Computed values

We ran r²SCAN on GePb4C [Cm, no. 8] and found that its atomic volume is 30.1 Å³/atom. When rubidium hexafluorotantalate [Fm-3m, no. 225] (-1% [001] uniaxial strain) is calculated with SG4, the atomic volume is 26.4 Å³/atom. When vanadium aluminum carbide [R-3m, no. 166] is calculated with HSE06, the atomic volume is 11.9 Å³/atom. When CaLa2Zn [P4/mmm, no. 123] ((100) in-plane biaxial strain of +1.6%) is calculated with MS-PBEl, the atomic volume is 34.6 Å³/atom.